Simulation summary

| compound | space group | system | method | result |
|---|---|---|---|---|
| HfZrO4 | Pc | Sc on Hf's site next to interstitial H, polar orthorhombic phase, Hf and Zr in alternate (001) planes, charge 0, C1 symmetry | HSE06 at r2SCAN's lattice | length of the defect's H-O bond 0.968 angstrom; H···O distance from the defect H atom to the nearest acceptor it points toward 2.068 angstrom |
| β-Ga2O3 | C2/m | Fe on Ga's site next to interstitial H, charge +1, at a 6-fold site of Ga, Cs symmetry | DFT-r2SCAN | length of the defect's H-O bond 1.057 angstrom; H···O distance from the defect H atom to the nearest acceptor it points toward 1.426 angstrom; total spin magnetic moment 5 Bohr magnetons |
| m-zirconium dioxide | - | H in an interstitial position, charge state +1, C1 symmetry | PBEsol at r2SCAN's lattice | length of the defect's H-O bond 0.997 angstrom; H···O distance from the defect H atom to the nearest acceptor it points toward 1.887 angstrom |